| Formula | Space group | Functional | Result |
|---|---|---|---|
| Fe2ZnC | R3m | DFT-r2SCAN | worst-axis ρ_0λ 17.1 ×10⁻¹⁶ Ω m²; transport spin polarization P_t 49 % |
| Sc3Pd2Pt | P-3m1 | DFT-r2SCAN | worst-axis ρ_0λ 10.7 ×10⁻¹⁶ Ω m² |